MgZnO$_2$ in space group Pmc2₁ with 3.12% Ce substitution on the Zn sublattice, 6.6×10²⁰ cm⁻³, long-range-ordered alloy, regularly spaced neutral dopants, constrained to the pristine r2SCAN cell, no SO coupling; r²SCAN (remark: not checked against measurements; its carriers are neither clearly free nor bound); rms electron–defect scattering matrix element of the dopant multiplied by supercell volume Ω, for q = 0.56 Å⁻¹ at 0.78 eV from the conduction band edge 70 eV Å³
β-Ga$_2$O$_3$:Ce (C2/m, [Ce] = 6.3×10²⁰ cm⁻³, on 1.67% of Ga sites), periodically repeated neutral dopants, site with 6 O neighbors, r2SCAN lattice constants of the pristine host, no SOC; LAK on r2SCAN geometries (remark: not checked against measurements; dopant states pin the Fermi level, so the carrier count is an estimate); rms electron–defect scattering matrix element of the dopant multiplied by supercell volume Ω, for q = 0.56 Å⁻¹ at 0.92 eV from the conduction band edge 28 eV Å³
GaN (P63mc) at a doping level of 1.2×10²¹ cm⁻³ (2.78% substitution of Ga by Mn), periodic impurity array (q = 0), undoped r2SCAN latt. params., site sym. 3m, w/o SOC; r²SCAN (remark: not checked against measurements); rms electron–defect scattering matrix element of the dopant multiplied by supercell volume Ω, for q = 0.61 Å⁻¹ at 1.21 eV from the conduction band edge 37 eV Å³
BAs (F-43m) with Si on 1.56% of the B sites (5.7×10²⁰ cm⁻³), periodic array of neutral dopants, at the undoped r2SCAN lattice, no spin-orbit coupling; r²SCAN (remark: not checked against measurements); rms electron–defect scattering matrix element of the dopant multiplied by supercell volume Ω, for q = 0.66 Å⁻¹ at 0.01 eV from the conduction band edge 24 eV Å³
arsenic-doped P6₃mc GaN with 1.39% substitution on the nitrogen sublattice (6.1×10²⁰ dopant atoms/cm³), non-SOC calculation, ordered array of neutral impurities, host at its undoped r2SCAN lattice constants; TASK on r2SCAN geometries (remark: not checked against measurements); rms electron–defect scattering matrix element of the dopant multiplied by supercell volume Ω, for q = 0.40 Å⁻¹ at 0.65 eV from the conduction band edge 30 eV Å³
Al-substituted α-Ga$_2$O$_3$ (R-3c) ([Al] = 2.6×10²¹ cm⁻³, 6.25% of Ga sites), non-SOC calculation, ordered array of neutral impurities, host at its undoped r2SCAN lattice constants; LAK on r2SCAN geometries (remark: not checked against measurements); rms electron–defect scattering matrix element of the dopant multiplied by supercell volume Ω, for q = 0.86 Å⁻¹ at 1.91 eV from the conduction band edge 26 eV Å³
indium-doped P6₃mc GaN with 1.39% substitution on the gallium sublattice (6.1×10²⁰ dopant atoms/cm³), non-SOC calculation, ordered array of neutral impurities, host at its undoped r2SCAN lattice constants; TASK on r2SCAN geometries (remark: not checked against measurements); rms electron–defect scattering matrix element of the dopant multiplied by supercell volume Ω, for q = 0.40 Å⁻¹ at 0.65 eV from the conduction band edge 48 eV Å³
Si$_3$Ge in the P-4m2 structure with 3.12% substitution of Ge by Pb (3.8×10²⁰ cm⁻³), long-range-ordered alloy, regularly spaced neutral dopants, constrained to the pristine r2SCAN cell, no SO coupling; r²SCAN (remark: not checked against measurements); rms electron–defect scattering matrix element of the dopant multiplied by supercell volume Ω, for q = 0.57 Å⁻¹ at 0.21 eV from the conduction band edge 17 eV Å³
boron-doped R3m InGaZnO$_4$ with a dopant concentration of 1.4×10²¹ cm⁻³ (11.1% of the gallium sites), crystalline, Ga and Zn in distinct layers, ordered neutral dopants, lattice constants fixed at pristine r2SCAN values, dopant site symmetry m, SOC neglected; TASK on r2SCAN geometries (remark: not checked against measurements; another form is close in energy, and other methods may prefer it); rms electron–defect scattering matrix element of the dopant multiplied by supercell volume Ω, for q = 0.73 Å⁻¹ at 1.51 eV from the conduction band edge 54 eV Å³
Se-doped 2H-WS$_2$ (P63/mmc) with 2.08% of S sites substituted (7.7×10²⁰ cm⁻³), non-SOC calculation, bulk layered phase, ordered array of charge-neutral dopants, undoped lattice constants from r2SCAN+rVV10; HSE06 on r2SCAN+rVV10 geometries (remark: not checked against measurements); rms electron–defect scattering matrix element of the dopant multiplied by supercell volume Ω, for q = 0.66 Å⁻¹ at 0.00 eV from the conduction band edge 7 eV Å³
Zn$_2$SnO$_4$ (P$_{4122}$) doped to 1.5×10²¹ cm⁻³ with Ce on the Zn sublattice (6.25% of sites), periodically repeated neutral dopants, site with 4 O neighbors and point symmetry 2, r2SCAN lattice constants of the pristine host, no SOC; TASK on r2SCAN geometries (remark: not checked against measurements); rms electron–defect scattering matrix element of the dopant multiplied by supercell volume Ω, for q = 0.81 Å⁻¹ at 1.69 eV from the conduction band edge 11 eV Å³
F-43m InP containing 6.1×10²⁰ cm⁻³ of As_P defects (3.12% of P sites), periodic doping, neutral charge state, lattice vectors held at pristine r2SCAN+rVV10 values, SOC off; r²SCAN (remark: not checked against measurements); rms electron–defect scattering matrix element of the dopant multiplied by supercell volume Ω, for q = 0.93 Å⁻¹ at 0.90 eV from the conduction band edge 14 eV Å³
InGaZnO$_4$:B (R3m) at a doping concentration of 7.7×10²⁰ cm⁻³ (6.25% of Ga replaced), crystalline, Ga and Zn in distinct layers, ordered neutral dopants, lattice constants fixed at pristine r2SCAN values, dopant site symmetry m, SOC neglected; r²SCAN (remark: not checked against measurements); rms electron–defect scattering matrix element of the dopant multiplied by supercell volume Ω, for q = 0.60 Å⁻¹ at 1.09 eV from the conduction band edge 22 eV Å³
Zn$_2$SnO$_4$ (P$_{4122}$) doped to 1.5×10²¹ cm⁻³ with W on the Sn sublattice (12.5% of sites), non-SOC calculation, ordered array of neutral impurities, host at its undoped r2SCAN lattice constants; HSE06 on r2SCAN geometries (remark: not checked against measurements); rms electron–defect scattering matrix element of the dopant multiplied by supercell volume Ω, for q = 0.81 Å⁻¹ at 1.69 eV from the conduction band edge 46 eV Å³
BAs (F-43m) with Te on 6.25% of the As sites (2.3×10²¹ cm⁻³), periodic array of neutral dopants, at the undoped r2SCAN lattice, no spin-orbit coupling; HSE06 on r2SCAN geometries (remark: not checked against measurements); rms electron–defect scattering matrix element of the dopant multiplied by supercell volume Ω, for q = 1.31 Å⁻¹ at 0.22 eV from the conduction band edge 10 eV Å³
Zr-doped anatase TiO$_2$ (I41/amd) with 3.12% of the Ti sites substituted (9.1×10²⁰ cm⁻³), non-SOC calculation, ordered array of neutral impurities, host at its undoped r2SCAN lattice constants; TASK on r2SCAN geometries (remark: not checked against measurements); rms electron–defect scattering matrix element of the dopant multiplied by supercell volume Ω, for q = 0.66 Å⁻¹ at 0.12 eV from the conduction band edge 38 eV Å³